DFT results

When an O atom (bonded to 2 In and 2 Zn; 2.67 Å from the defect) at an O vacancy holding two H (charge 0; as two H on metals; the missing O was bonded to 4 In; nearest metals In at 2.1 Å, In at 2.3 Å, In at 2.3 Å, In at 2.5 Å and Zn at 3.5 Å) in amorphous InGaZnO4 of low density (5.53 g/cm³) is calculated with r2SCAN (remark: such values missed their lab check; a learned potential made the glass; the structure isn't a minimum in HSE06), the ¹⁷O C_Q is 1.62 MHz and the asymmetry parameter of the nuclear quadrupole interaction is 0.74.
When an O atom (bonded to 4 In; 2.82 Å from the defect) at an O vacancy (charge 0; the missing O was bonded to 4 In; nearest metals In at 1.6 Å, In at 2.1 Å, In at 2.1 Å and In at 2.7 Å) in a-In2O3 is calculated with LAK on r²SCAN geometries (remark: such values missed their lab check; a learned potential made the glass; it may ionize in a larger cell), the ¹⁷O C_Q is -2.24 MHz.
We ran r²SCAN with semicore states on an O atom (bonded to 2 Ga and 1 Zn at 1.84 to 1.99 Å) in amorphous In-Ga-Zn oxide (In:Ga:Zn = 1:3:2) (defect-free, quenched sample 7) (remark: such values missed their lab check; a learned potential made the glass) and found that its ¹⁷O C_Q is 5.47 MHz.
We ran r2SCAN on an O atom (bonded to 2 In and 1 Ga; 3.41 Å from the defect) at interstitial H (charge -1; as a hydroxyl; nearest metals Zn at 2.3 Å, In at 2.6 Å, In at 2.7 Å, In at 3.0 Å and In at 3.0 Å) in a-InGaZnO (In:Ga:Zn = 2:1:1) (remark: such values missed their lab check; a learned potential made the glass; it may ionize in a larger cell; metals trap two of the electrons, and in HSE06 such forms are almost never as stable as charge +1) and found that its ¹⁷O C_Q is 5.27 MHz and its asymmetry parameter of the nuclear quadrupole interaction is 0.72.
When an O atom (bonded to 4 Zn; 2.83 Å from the defect) at an O vacancy (charge +2; the missing O was bonded to 4 Zn; nearest metals Zn at 1.9 Å, Zn at 2.4 Å, Zn at 2.7 Å, Zn at 2.8 Å and Ga at 3.1 Å) in amorphous GaZnO_x (Ga/Zn = 1/5) is calculated with r2SCAN (remark: such values missed their lab check; a learned potential made the glass; includes a lasting rearrangement of the glass), the ¹⁷O C_Q is 4.39 MHz and the asymmetry parameter of the nuclear quadrupole interaction is 0.12.
We ran r2SCAN on an O atom (bonded to 2 In and 1 Ga; 2.91 Å from the defect) at interstitial H (charge -1; as a hydroxyl; nearest metals Zn at 2.4 Å, Zn at 2.6 Å, Ga at 2.7 Å, In at 2.8 Å and In at 2.8 Å) in a-InGaZnO (In:Ga:Zn = 4:2:3) (remark: such values missed their lab check; a learned potential made the glass; metals trap two of the electrons, and in HSE06 such forms are almost never as stable as charge +1) and found that its ¹⁷O C_Q is 4.59 MHz and its asymmetry parameter of the nuclear quadrupole interaction is 0.40.
When an O atom (bonded to 4 Zn; 3.30 Å from the defect) at an O vacancy (charge 0; the missing O was bonded to 2 In and 1 Zn; nearest metals Zn at 1.6 Å, In at 1.9 Å, In at 2.3 Å, Zn at 2.7 Å and Zn at 3.1 Å) in amorphous In-Zn oxide (In:Zn = 1:3) is calculated with LAK on r²SCAN geometries (remark: such values missed their lab check; a learned potential made the glass; it may ionize in a larger cell), the ¹⁷O C_Q is -2.64 MHz.
We ran HSE06 on r²SCAN geometries on an O atom (bonded to 2 In and 2 Zn; 2.64 Å from the defect) at an O vacancy holding two H (charge 0; as two H on metals; the missing O was bonded to 3 In and 1 Zn; nearest metals Zn at 1.9 Å, In at 2.1 Å, In at 2.2 Å, In at 2.7 Å and Zn at 3.2 Å) in amorphous InZnO_x (In/Zn = 1/1) (remark: such values missed their lab check; a learned potential made the glass) and found that its ¹⁷O C_Q is 2.01 MHz.
When an O atom (bonded to 3 In at 2.06 to 2.11 Å) in a-InGaZnO (In:Ga:Zn = 4:1:1) (defect-free, quenched sample 1) is calculated with r2SCAN (remark: such values missed their lab check; a learned potential made the glass), the ¹⁷O C_Q is 4.76 MHz and the asymmetry parameter of the nuclear quadrupole interaction is 0.34.
We ran r2SCAN on an O atom (bonded to 3 Ga at 1.87 to 1.93 Å) (the higher in coupling of 2 such) in a-Ga2O3 (defect-free, quenched sample 4) (remark: such values missed their lab check; a learned potential made the glass) and found that its ¹⁷O C_Q is 4.67 MHz and its asymmetry parameter of the nuclear quadrupole interaction is 0.55.
When an O atom (bonded to 2 Ga and 2 Zn; 3.26 Å from the defect) at interstitial H (charge +1; as a hydroxyl; nearest metals Ga at 2.2 Å, Ga at 2.3 Å, Ga at 2.6 Å, Ga at 2.8 Å and Ga at 3.4 Å) in amorphous Ga-Zn oxide (Ga:Zn = 2:1) is calculated with LAK on r²SCAN geometries (remark: such values missed their lab check; a learned potential made the glass), the ¹⁷O C_Q is 2.69 MHz.
We ran HSE06 on r²SCAN geometries on an O atom (bonded to 4 In; 3.25 Å from the defect) at an O vacancy holding two H (charge 0; as two H on metals; the missing O was bonded to 2 In, 1 Ga and 1 Zn; nearest metals Ga at 2.2 Å, Zn at 2.2 Å, In at 2.2 Å, In at 2.3 Å and In at 3.6 Å) in a-InGaZnO (In:Ga:Zn = 10:1:1) (remark: such values missed their lab check; a learned potential made the glass) and found that its ¹⁷O C_Q is -3.40 MHz.